First-principles data

amorphous SiO2 with a free OH density of 1.4 nm⁻², etch step (*O)3Si(OH) + HF(g) → (*O)3SiF + H2O(g) (HF replacing OH), at the silicon atom originally bound to oxygen at 1.62, 1.64, 1.64 and 1.66 Å, with the 1.62 Å bond being cleaved, 1.45 nm² slab model / rev-vdW-DF2//r2SCAN+rVV10 (remark: r2SCAN+rVV10 missed its lab check on barriers; one patch of a glass that a learned potential made; one site of one small amorphous model; other bonds change too; the surface is metastable, as it has a lower form) / activation energy Ea with respect to the adsorbed reactant state 0.94 eV / barrier height relative to the separated reactants 0.56 eV / reverse barrier from the adsorbed products 1.26 eV
H/Si(001)-(2×1), H-covered everywhere but the reaction site, reaction SiCl3* + H* → SiCl2* + HCl(g) (elimination from an adsorbed fragment; the group's Cl leaves with the other site's H) at neighbouring atoms of two dimers in one row (Si-SiCl3 and Si-H), 2.36 nm² supercell / r2SCAN+rVV10 (remark: not checked against measurements; a lower path may exist) / reaction barrier 3.30 eV